Simulation summary

Q: What does r2SCAN give for NbMoCdC (niobium molybdenum cadmium carbide) in P-3m1, No. 164?
A: The density of states within about 0.2 eV of the Fermi level is 0.563 states/eV per atom.

Task: estimate the HSE06 result for ScZrP2 in R-3m.
Answer: density of states within about 0.2 eV of the Fermi level 0.314 states/eV per atom and mean Fermi velocity 7.635 10⁵ m/s

Task: estimate the MACE-MPA-0 (machine-learned potential) result for Fe6C3N2 in R-3m, No. 166 (remark: doubtful: it relaxed to a cell whose proportions differ from the given one's by over 8%).
Answer: energy of formation 0.15 eV/atom

Q: What does PET-OMAD-S+D3(BJ) (machine-learned potential) give for Sn3P4 (tin phosphide) in P-43m, No. 215 (biaxially strained by -0.8% in the (111) plane)?
A: The volume is 22.9 Å³/atom.

Task: estimate the r2SCAN result for ThCu2As2 in P-3m1 (remark: doubtful: the cell is unstable against strain in DFT).
Answer: shear modulus (Hill average) 20.92 GPa, Young's modulus (Hill average) 58.74 GPa, elastic constant C11 187.1 GPa, elastic constant C12 57.15 GPa, elastic constant C13 60.97 GPa and elastic constant C33 183.5 GPa

Task: estimate the r2SCAN result for the Co-Ni-Pt-Al compound Co2Ni3Pt3Al4 in Pm, No. 6 (P = 5 GPa).
Answer: net moment 0.33 μB/atom

Q: What does HSE06 give for AlBNSb in P3m1, No. 156 (remark: doubtful: it includes the strain energy of another functional's geometry)?
A: The energy of formation is 0.15 eV/atom.

Task: estimate the SevenNet-l3i5 (machine-learned potential) result for MgGa2SnN4 (magnesium gallium tin nitride) in Pmm2, No. 25 (remark: without LO-TO splitting).
Answer: top optical phonon 680 cm-1